Formula  Space group  Method  G0W0 electron lifetime at 2 eV [fs]  Single-shot GW inelastic MFP of excited electrons at 2 eV [nm]  Single-shot GW inelastic MFP of excited electrons at 5 eV [nm]  τ_h at 2 eV (G₀W₀) [fs]  Inelastic scattering length of holes at 2 eV in the G0W0 approximation [nm]
Ti2GaC MAX phase  P6_3/mmc, no. 194  G0W0 from r2SCAN  6.9  2.2  0.5  6.5  2.8